With DFT (r2SCAN), we obtain for carbon substituting for fluorine in α-AlF3 a Bader charge of the C atom (defect charge +5) of 2.63 e.